| Formula | Space group | System | Method | Remark | Result |
|---|---|---|---|---|---|
| (0001) surface of β-Si$_3$N$_4$ with NH$_2$ and NH coverages of 6.0 and 6.0 nm⁻² | - | surface N atom (bonded to 2 H and Si, and to Zr of the adsorbate; 0.2 Å above the adsorbate-free surface's top heavy atom) beside the adsorbed product of the step N-H* + Zr(NMe2)4 → N-Zr(NMe2)3* + HNMe2, coverage 0.67 per nm² | r2SCAN on r2SCAN+rVV10 geometries | the product may have lower forms | net Bader charge of the nitrogen atom in the ground state -1.62 e; Bader charge of N with the core hole (hole charge included) -1.44 e |
| bare amorphous InGaZnO4 | - | N atom (bonded to 2 H and C, and to Zn of the surface; donating an H bond to O) of intact adsorbed aniline, coverage 0.86 per nm² | r2SCAN on r2SCAN+rVV10 geometries | one small patch, and a learned potential made the glass | net Bader charge of the nitrogen atom in the ground state -1.30 e; Bader charge of N with the core hole (hole charge included) -1.27 e; adsorbate's uptake of Bader electrons in response to core ionisation (overstates the charge transfer) 0.21 |
| bare Rh(111) | - | N atom (bonded to 2 H, and to 2 Rh of the surface) of intact adsorbed NH2, coverage 1.01 per nm² | r2SCAN on r2SCAN+rVV10 geometries | - | net Bader charge of the nitrogen atom in the ground state -1.09 e; Bader charge of N with the core hole (hole charge included) -1.20 e; adsorbate's uptake of Bader electrons in response to core ionisation (overstates the charge transfer) 0.67 |
| wurtzite AlN | P63mc | Ga on Al's site next to O on N's site, charge -1 | r²SCAN | - | N Bader charge averaged over 2 atoms located 3.4 Å from the center of the defect -2.41 e; Bader charge of one N atom 3.5 Å from the defect center -2.40 e; Bader charge of one N atom 3.6 Å from the defect center -2.40 e; Al Bader charge averaged over 3 atoms located 4.0 Å from the center of the defect 2.41 e; Al Bader charge averaged over 2 atoms located 4.1 Å from the center of the defect 2.41 e; Bader charge of one Al atom 5.1 Å from the defect center 2.41 e |
| wurtzite GaN | P6$_3$mc, hexagonal | F in an interstitial position, charge +1 | r²SCAN | - | Bader charge of one N atom 2.8 Å from the defect center -1.60 e; Bader charge of one N atom 2.9 Å from the defect center -1.60 e; Ga Bader charge averaged over 2 atoms located 2.9 Å from the center of the defect 1.62 e; Bader charge of one Ga atom 3.0 Å from the defect center 1.63 e; Bader charge of one N atom 3.0 Å from the defect center -1.62 e; N Bader charge averaged over 2 atoms located 3.3 Å from the center of the defect -1.60 e |
| non-crystalline Al$_2$O$_3$ carrying 7.2 fluorine atoms per nm² of surface | - | N atom (bonded to 2 H and C, and to Al of the surface) of intact adsorbed aniline, coverage 0.90 per nm² | r2SCAN on r2SCAN+rVV10 geometries | one small patch, and a learned potential made the glass; the surface is metastable, as it has a lower form; a bond of the surface opens | net Bader charge of the nitrogen atom in the ground state -1.35 e; Bader charge of N with the core hole (hole charge included) -1.29 e; adsorbate's uptake of Bader electrons in response to core ionisation (overstates the charge transfer) 0.11 |
| pristine ruthenium (0001) substrate | - | N atom (in C10H24N3W; bonded to 2 C and W) of reacted W(NtBu)2(NMe2)2 (split into C10H24N3W (on Ru) and C2H6N (on Ru)), coverage 0.63 per nm² | r2SCAN on r2SCAN+rVV10 geometries | other products may be lower | net Bader charge of the nitrogen atom in the ground state -1.24 e; Bader charge of N with the core hole (hole charge included) -1.19 e; adsorbate's uptake of Bader electrons in response to core ionisation (overstates the charge transfer) 0.76 |
| pristine copper (111) substrate | - | N atom (bonded to H, and to 3 Cu of the surface) of intact adsorbed NH, coverage 1.14 per nm² | r2SCAN on r2SCAN+rVV10 geometries | - | net Bader charge of the nitrogen atom in the ground state -1.21 e; Bader charge of N with the core hole (hole charge included) -1.23 e; adsorbate's uptake of Bader electrons in response to core ionisation (overstates the charge transfer) 0.83 |
| sinoite (Si$_2$N$_2$O) | - | N antisite on the O site, charge -1 | r²SCAN | - | Bader charge of one N atom 0.0 Å from the defect center -2.23 e; Si Bader charge averaged over 2 atoms located 1.6 Å from the center of the defect 3.08 e; N Bader charge averaged over 4 atoms located 2.8 Å from the center of the defect -2.31 e; N Bader charge averaged over 2 atoms located 2.9 Å from the center of the defect -2.31 e; Si Bader charge averaged over 2 atoms located 3.3 Å from the center of the defect 3.12 e; Bader charge of one O atom 3.4 Å from the defect center -1.64 e |
| amorphous SiO2 with 4.1 Si-CH3 per nm² | - | N atom (bonded to 3 C; one of 2 alike) of intact adsorbed 1,3-dimethylimidazol-2-ylidene, coverage 0.69 per nm² | r2SCAN on r2SCAN+rVV10 geometries | one small patch, and a learned potential made the glass | net Bader charge of the nitrogen atom in the ground state -1.32 e; Bader charge of N with the core hole (hole charge included) -1.21 e; adsorbate's uptake of Bader electrons in response to core ionisation (overstates the charge transfer) 0.16 |
| HfZrO$_4$ | Pc, monoclinic | complex of F at the O position and N at the O position, polar orthorhombic phase, Hf and Zr in alternate (001) planes, charge +2, on the O site with 2 Hf at 2.04 to 2.13 Å and 1 Zr at 2.17 Å and the O site with 2 Zr at 2.04 to 2.16 Å and 1 Hf at 2.13 Å, atom: N with 1 O at 1.55 Å, 2 Zr at 2.16 to 2.17 Å and 1 Hf at 2.30 Å, part of the defect | r²SCAN | - | net Bader charge on N in the ground state -0.98 e |
| TiN(100) (clean surface) | - | N atom (bonded to H, C and N; donating an H bond to N) of intact adsorbed 1,2,4-triazole, coverage 0.86 per nm² | r2SCAN on r2SCAN+rVV10 geometries | - | net Bader charge of the nitrogen atom in the ground state -0.92 e; Bader charge of N with the core hole (hole charge included) -0.99 e; adsorbate's uptake of Bader electrons in response to core ionisation (overstates the charge transfer) 0.90 |
| pristine anatase TiO$_2$(101) | - | N atom (in C2H6N; bonded to 2 C, and to Ti of the surface) of the adsorbed product of the step SiMe3(NMe2) → SiMe3* + NMe2*, coverage 0.86 per nm² | r2SCAN on r2SCAN+rVV10 geometries | the product may have lower forms | net Bader charge of the nitrogen atom in the ground state -1.19 e; Bader charge of N with the core hole (hole charge included) -1.17 e; adsorbate's uptake of Bader electrons in response to core ionisation (overstates the charge transfer) 0.45 |
| PtAl2 | Fm-3m | N trapped at a vacancy of Pt, N next to 4 Al | r²SCAN | - | Bader charge on N -2.40 e; volume of the N atom's Bader basin 19.6 Å³ |
| bare Ir(111) | - | N atom (bonded to 2 C and Hf, and to Ir of the surface; one of 2 alike) of intact adsorbed Hf(NMe2)4, coverage 0.98 per nm² | r2SCAN on r2SCAN+rVV10 geometries | - | net Bader charge of the nitrogen atom in the ground state -1.15 e; Bader charge of N with the core hole (hole charge included) -1.15 e; adsorbate's uptake of Bader electrons in response to core ionisation (overstates the charge transfer) 0.66 |
| HfO$_2$ (amorphous) contacted on both sides by TiN(001) | - | N atom (bonded to 6 Ti at 1.97 to 2.46 Å; 2.1 Å from the defect's centre; 4.0 Å into the electrode from the electrode's outer plane) at interstitial O (3.2 Å into the electrode from the electrode's outer plane) in a stack | r²SCAN | one small model of the interface; the stack has a lower, rebuilt form | ground-state net Bader charge on the nitrogen atom -1.64 e |
| IrAl | Pm-3m | interstitial N, most stable site without zero-point energy, N next to 4 Al and 2 Ir | r²SCAN | the real crystal is probably full of vacancies, unlike this ideal one | Bader charge on N -1.79 e; volume of the N atom's Bader basin 10.0 Å³ |
| added nitrogen atom in amorphous W$_2$N | - | in one cell, at the most stable site, with nearby atoms W 2.10, W 2.12, W 2.12, W 2.16, W 2.21, W 2.22 Å away | r²SCAN | a learned potential made the glass | Bader charge on N -1.62 e; estimated partial volume per N atom 3.5 Å³; largest shift in a host atom's position (one tungsten atom) 0.16 Å |
| gaseous nitrosyl fluoride (FNO) | - | N atom (bonded to O and F), isolated molecule | r2SCAN on r2SCAN+rVV10 geometries | - | net Bader charge of the nitrogen atom in the ground state 0.92 e; Bader charge of N with the core hole (hole charge included) 0.46 e |
| gaseous tetrakis(dimethylamino)silane (Si(NMe2)4) | - | N atom (bonded to 2 C and Si; one of 4 alike), isolated molecule | r2SCAN on r2SCAN+rVV10 geometries | - | net Bader charge of the nitrogen atom in the ground state -1.56 e; Bader charge of N with the core hole (hole charge included) -1.34 e |
| TiSi | Pnma, orthorhombic | N in an interstitial position, most stable site, N next to 4 Ti and 2 Si | r²SCAN | - | Bader charge on N -1.82 e; volume of the N atom's Bader basin 10.6 Å³ |
| bare monoclinic ZrO2(-111) | - | N atom (in C9H24HfN3; bonded to 2 C and Hf, and to Zr of the surface; one of 2 alike) of the adsorbed product of the step Hf(NEtMe)4 → Hf(NEtMe)3* + NEtMe*, coverage 0.75 per nm² | r2SCAN on r2SCAN+rVV10 geometries | the product may have lower forms | net Bader charge of the nitrogen atom in the ground state -1.33 e; Bader charge of N with the core hole (hole charge included) -1.23 e; adsorbate's uptake of Bader electrons in response to core ionisation (overstates the charge transfer) 0.24; difference between the highest and lowest initial-state N 1s shifts of like atoms 0.30 eV |
| NiAl(110) (clean surface) | - | N atom (bonded to 2 C and Si) of intact adsorbed SiH3(NiPr2), coverage 1.08 per nm² | r2SCAN on r2SCAN+rVV10 geometries | partly dissociated, with a bond stretched by over 18% | net Bader charge of the nitrogen atom in the ground state -1.51 e; Bader charge of N with the core hole (hole charge included) -1.32 e; adsorbate's uptake of Bader electrons in response to core ionisation (overstates the charge transfer) 0.59 |
| SiC | F-43m | N on C's site at the extrinsic stacking fault on (111), charge +1 | r²SCAN | - | Q$_{Bader}$(N), site nearest the fault plane -2.38 e; nearest-neighbour distance of N at the site closest to the fault plane 1.912 Å; Bader charge of N far from the fault -2.38 e; N nearest-neighbour distance far from the fault plane 1.91 Å |